OFR2 run on TaFeN₄ (P2₁2₁2) finished: density of states within about 0.4 eV of the Fermi level = 0.475 states/eV per atom
AM05 run on KGe₆ (Cmcm) finished: density of states within about 0.4 eV of the Fermi level = 0.297 states/eV per atom
DFT-r2SCAN run on NiTi (P31m), -1% uniaxial strain along [0001] (remark: doubtful: the average over energy may be far from the value at the Fermi level itself, and can even change the other way) finished: density of states within about 0.4 eV of the Fermi level = 0.930 states/eV per atom
DFT-PBEsol run on HfScRu (Pmmm) finished: density of states within about 0.4 eV of the Fermi level = 0.801 states/eV per atom
r²SCAN+D3(BJ) run on TaNbS₄ (P-3m1), +2% biaxial strain in the (0001) plane, other dimensions held finished: density of states within about 0.4 eV of the Fermi level = 0.679 states/eV per atom, energy relative to the unstrained cell = 13.01 meV/atom, mean in-plane stress, positive in tension = 5.025 GPa
DFT-r2SCAN run on Si₈C₂SnGe₅ (Fmm2) finished: density of states within about 0.4 eV of the Fermi level = 0.097 states/eV per atom
DFT-r2SCAN run on Ta₂Nb₄As₃Sb₃ (Cm) finished: density of states within about 0.4 eV of the Fermi level = 0.311 states/eV per atom
WC run on Cu9Zn2Ge (P4/mmm) finished: density of states within about 0.4 eV of the Fermi level = 0.265 states/eV per atom
SOGGA run on Nb₁₅V (Cmmm) finished: density of states within about 0.4 eV of the Fermi level = 1.440 states/eV per atom
TASK run on Pt₆FeCo₅ (Immm) finished: density of states within about 0.4 eV of the Fermi level = 0.854 states/eV per atom, spin polarisation near the Fermi level = -73.65 %, largest spin moment on one atom = 3.471 μB
DFT-PBEsol run on SrMg2InGe (I4mm) (remark: doubtful: the average over energy may be far from the value at the Fermi level itself, and can even change the other way) finished: density of states within about 0.4 eV of the Fermi level = 0.337 states/eV per atom
r²SCAN+rVV10 run on Cr₄TlGa (P4/nmm) (remark: doubtful: the cells may be in different spin or electronic states, so their differences needn't come from the stated change) finished: density of states within about 0.4 eV of the Fermi level = 0.538 states/eV per atom
DFT (LDA) run on Ba₂Nb₅O₉ (P4/mmm), +2.25% biaxial strain in the (100) plane finished: density of states within about 0.4 eV of the Fermi level = 0.219 states/eV per atom
DFT-HSE06 run on Hf₄NiP (P4/mcc) finished: density of states within about 0.4 eV of the Fermi level = 0.580 states/eV per atom
r²SCAN+rVV10 run on GeIn4STe6 (P-3m1), -3% biaxial strain in the (0001) plane finished: density of states within about 0.4 eV of the Fermi level = 0.279 states/eV per atom, energy relative to the unstrained cell = 15.62 meV/atom, mean in-plane stress, positive in tension = -2.784 GPa
HSE03 run on MnFe₈Ni₃ (Pmmm) finished: density of states within about 0.4 eV of the Fermi level = 0.296 states/eV per atom, spin polarisation near the Fermi level = -16.17 %, largest spin moment on one atom = 4.009 μB
DFT-r2SCAN run on Nb₁₅Co (Cmmm), -0.8% uniaxial strain along [010] finished: density of states within about 0.4 eV of the Fermi level = 1.148 states/eV per atom, energy relative to the unstrained cell = 0.245 meV/atom, uniaxial stress, positive in tension = -0.437 GPa
HISS run on ZnMoN₂ (P-6m2) finished: density of states within about 0.4 eV of the Fermi level = 0.255 states/eV per atom
DFT (LDA) run on Y₆Al₃O₂ (I4/mmm), on the lattice of Y6In3O2 finished: density of states within about 0.4 eV of the Fermi level = 0.664 states/eV per atom
HSE12s run on W₂MoCo₂Ni₇ (C2/m), -4.5% biaxial strain in the (010) plane, other dimensions held finished: density of states within about 0.4 eV of the Fermi level = 0.566 states/eV per atom
r²SCAN+rVV10 run on CrHfCN (P2₁/c) finished: density of states within about 0.4 eV of the Fermi level = 0.217 states/eV per atom, spin polarisation near the Fermi level = 51.77 %, largest spin moment on one atom = 2.495 μB
DFT-PBEsol run on MgCu2ZnO4 (Pmm2), Pmm2 order with 33% unlike pairs finished: density of states within about 0.4 eV of the Fermi level = 0.600 states/eV per atom, energy relative to the Pmm2 order with 100% unlike pairs = 47.49 meV/atom
DFT-r2SCAN run on HfTiAg₁₀ (I4/mmm), -0.5% uniaxial strain along [001] finished: density of states within about 0.4 eV of the Fermi level = 0.550 states/eV per atom, energy relative to the unstrained cell = 0.031 meV/atom, uniaxial stress, positive in tension = -0.274 GPa
WC run on Ti₂MoWAg₆Al₆ (Fmmm), +2.4% uniaxial strain along [010] finished: density of states within about 0.4 eV of the Fermi level = 0.694 states/eV per atom